N-phase NaNbO3 | r²SCAN+rVV10 | ε(0): 42; vs measured: NaNbO3 (Pbcm): static permittivity = 209 (approximate value)
trigonal BaCu2S2 (P-3m1, trigonal) | r²SCAN+rVV10 | ε(0): 14
orthorhombic BaGeN2 (Cmce, orthorhombic) | r²SCAN | ε(0): 17
rhombohedral PbInCl3 (R3c, rhombohedral) | r²SCAN+rVV10 | ε(0): 26
rhombohedral NaBe4P3 (R-3m, rhombohedral) | r²SCAN+rVV10 | ε(0): 15
monoclinic MoMn2P12 (C2/c, monoclinic) | r²SCAN | ε(0): 26
orthorhombic Ga2S3 (Cmc21, orthorhombic) | r²SCAN+rVV10 | ε(0): 9; vs measured: Ga2S3 (γ, F-43m): static permittivity = 7.5 (298 K, infrared reflectivity)
tetragonal Cs3AgCl2 (P4/mmm, tetragonal) | r²SCAN | ε(0): 8
tetragonal ThNCl (P4/nmm, tetragonal) | r²SCAN+D4 | ε(0): 22
alpha-Na3AlF6 | r²SCAN+rVV10 | ε(0): 6; vs measured: static permittivity = 8.1 (cryolite)
tetragonal PdP4S5 (P42/mnm, tetragonal) | r²SCAN+rVV10 | ε(0): 8
trigonal K2Pb2Si2O7 (P-3m1, trigonal) | r²SCAN | ε(0): 8
rhombohedral Na2TiWO6 (R3, rhombohedral) | HSE | ε(0): 60
monoclinic RbCl5 (Cm, monoclinic) | r²SCAN+rVV10 | ε(0): 6
orthorhombic Ho2ZnTiO6 (Pmc21, orthorhombic) | r²SCAN | ε(0): 16
monoclinic WO3 (Cc, monoclinic) | HSE | ε(0): 24; vs measured: WO3 (P21/c): static permittivity = 300